Computed values

Ga2BaTeO6 (C2/c) | r2SCAN meta-GGA | ε_s: 9.7
Ti3Bi2La2O12 (Fmm2) | r2SCAN meta-GGA | ε_s: 112.0; vs measured: Ti3Bi2La2O12 (I4/mmm): static permittivity 101 (ceramic, at 100 kHz)
CaMnTiP3O12 (Cc) | r2SCAN+U and HSE06 | ε_s: 10.9
In4S3 (Pnnm) | r2SCAN and r2SCAN+rVV10 | ε_s: 24.9
Al2Cu2Se3S (C2) | r2SCAN meta-GGA | ε_s: 8.7
Fe2TlS3 (P21/m) | r2SCAN and HSE06 | ε_s: 19.8
TbKS2 (R-3m) | r2SCAN and r2SCAN+rVV10 | ε_s: 11.2
AgHf2TeO8 (Cmmm) | r2SCAN and HSE06 | ε_s: 17.0
OsSbSe (P21/c) | r2SCAN meta-GGA | ε_s: 24.9
CoCs2I4 (Pnma) | r2SCAN+U+rVV10 and HSE06 | ε_s: 7.7
Au3Sb2F18 (P21/c) | r2SCAN+rVV10 and HSE06 | ε_s: 4.8
ZrZnSr2S5 (Cmc21) | r2SCAN meta-GGA | ε_s: 25.2
Cu2Mg2Sr3As4 (P-3m1) | r2SCAN meta-GGA | ε_s: 16.0
Nb2Mg3O8 (C2/m) | r2SCAN meta-GGA | ε_s: 8.5
WF5 (C2/c) | r2SCAN+U+rVV10 and HSE06 | ε_s: 6.0
Al2BaTe2Se2 (Cccm) | r2SCAN and r2SCAN+rVV10 | ε_s: 9.1